Simulation summary

Compound	Space group	Case	Theory	Remark	Result
Cr3VAl4	P4/mmm	-	PET-OMat-S (machine-learned potential)	-	average volume per atom 14 Å^3/atom
monoclinic V$_{2}$LiNaSe$_{3}$S	C2/m	+3% equibiaxial strain in (001)	HSE06	-	electron effective mass m* 0.54 m_e
rhombohedral Mg$_{7}$S$_{2}$Se$_{2}$Te$_{3}$	R3m	-2.25% equibiaxial strain in (11$\bar{2}$0)	EV93	-	computed smallest valence-to-conduction band gap at the same k-point 2.204 eV
CoSeCl	C2/m	-	HSE06	-	computed smallest valence-to-conduction band gap at the same k-point 2.433 eV
triclinic GeC$_{2}$N$_{2}$Se$_{2}$	P$\bar{1}$	-	rev-vdW-DF2	doubtful	electron effective mass m* 0.78 m_e
monoclinic Ga$_{4}$TeSe$_{3}$	Cm	[010] axis strained uniaxially by +2.4%	TASK	-	reciprocal of the direction-averaged inverse hole effective mass 0.379 m_e
tetragonal InAlAgLiS$_{4}$	I$\bar{4}$	shear strain of +1.5% between the [001] and [100] directions	HSE06	-	electron effective mass m* 0.29 m_e
tetragonal MgHF	P4/nmm	-	PBEsol+D3	-	average volume per atom 9 Å^3/atom
Ta5Rh	Cmmm	+2% uniaxial strain along [100]	PBEsol	-	average volume per atom 17 Å^3/atom
triclinic Nb$_{2}$VCr$_{2}$N$_{5}$	P1	ordered Cm structure	HSE06	-	computed energy gap 0.0 eV
perovskite potassium trifluoromagnesate	-	-	HSE06	-	computed smallest valence-to-conduction band gap at the same k-point 9.960 eV
monoclinic C$_{2}$H$_{2}$Cl$_{4}$	P2$_{1}$/c	1.5 GPa	r2SCAN+D3(BJ)	-	lattice parameter along the a axis 8.499 Å; cell length b 10.13 Å; c 11.89 Å; theoretical density 2.177 g/cm3; average nearest-neighbor distance 1.429 Å; shortest C–X distance (X in the first shell) 1.087 Å